First-principles data

We ran RPBE on the zinc-blende ZnPo (110) surface (remark: relaxed again to a volume 8% larger than its try's) and found that its adsorption energy of C by RPBE is 5.05 eV.

When the (101) surface of KGaSb4 [Pnma] is calculated with RPBE (remark: relaxed again to a volume 12% larger than its try's), the adsorption energy of C by RPBE is 4.24 eV.

When the PdAsSe (100) surface [No. 198] (slab: large) is calculated with RPBE, the adsorption energy of C by RPBE is 4.25 eV, the adsorption energy of CH3 by RPBE is 0.67 eV and the adsorption energy of C less that of CH3 by RPBE is 3.59 eV.

When the (10-10) surface of LaPd2Ga3 [P6/mmm] is calculated with RPBE, the adsorption energy of C by RPBE is 2.675 eV, the adsorption energy of CH3 by RPBE is 0.70 eV and the adsorption energy of C less that of CH3 by RPBE is 1.98 eV.

We ran RPBE on the (102) surface of SrAgTeF [P4/nmm] (remark: relaxed again to a volume 10% larger than its try's) and found that its adsorption energy of C by RPBE is 5.64 eV.

When the rock-salt ZrC (100) surface is calculated with RPBE, the adsorption energy of C by RPBE is 2.30 eV.

We ran RPBE on the (10-17) surface of Hf2Nb2C3 [R-3m] and found that its adsorption energy of C by RPBE is 1.22 eV, its adsorption energy of O by RPBE is -2.55 eV and its adsorption energy of C less that of O by RPBE is 3.77 eV.

We ran RPBE on the Mn₂AlSi (112) surface [No. 139] and found that its adsorption energy of C by RPBE is 2.41 eV.

When the W₈Cr (21̄1̄3) surface [No. 148] is calculated with RPBE, the adsorption energy of C by RPBE is 0.70 eV, the adsorption energy of O by RPBE is -1.63 eV and the adsorption energy of C less that of O by RPBE is 2.33 eV.

When the (001) surface of BaPd2PbAs [I4/mmm] (slab: large) is calculated with RPBE, the adsorption energy of C by RPBE is 4.65 eV, the adsorption energy of O by RPBE is 0.13 eV and the adsorption energy of C less that of O by RPBE is 4.524 eV.

We ran RPBE on the GdCuZn₂ (010) surface [No. 63] (remark: relaxed again to a volume 9% larger than its try's) and found that its adsorption energy of C by RPBE is 2.38 eV.

When the Cu₂CdGeSe₃S (010) surface [No. 8] is calculated with RPBE, the adsorption energy of C by RPBE is 4.00 eV.

When the DyNiGe (101) surface [No. 62] is calculated with RPBE, the adsorption energy of C by RPBE is 2.54 eV.

When the NbPtSi (210) surface [No. 62] is calculated with RPBE, the adsorption energy of C by RPBE is 2.00 eV.

When the DyIrIn (112̄0) surface [No. 189] (slab: large) is calculated with RPBE, the adsorption energy of C by RPBE is 1.56 eV.

We ran RPBE on SrCu₁₁ [No. 141] (remark: relaxed again to a volume 8% larger than its try's) and found that its adsorption energy of C by RPBE is 3.13 eV.

When Er₂RuZn₃ [No. 166] is calculated with RPBE, the adsorption energy of C by RPBE is 2.39 eV.

When the delta1-MoN (101̄0) surface is calculated with RPBE, the adsorption energy of C by RPBE is 2.47 eV.

We ran RPBE on the DyReB₄ (211) surface [No. 55] and found that its adsorption energy of C by RPBE is 2.01 eV.

When SrCu₄In₂ [No. 140] is calculated with RPBE (remark: +2.77 eV on another face), the adsorption energy of C by RPBE is 3.60 eV.

When the Mg₂MnNb₂O₈ (100) surface [No. 15] is calculated with RPBE, the adsorption energy of C by RPBE is 4.92 eV.

When Hf₄Ir₂In₅ [No. 10] is calculated with RPBE, the adsorption energy of C by RPBE is 1.552 eV, the adsorption energy of CH3 by RPBE is 0.08 eV and the adsorption energy of C less that of CH3 by RPBE is 1.48 eV.

We ran RPBE on the (010) surface of MgZn2Te3 [Cc] (remark: relaxed again to a volume 9% larger than its try's) and found that its adsorption energy of C by RPBE is 5.28 eV.

When the SrPd₄Pb₂ (100) surface [No. 140] is calculated with RPBE, the adsorption energy of C by RPBE is 3.48 eV.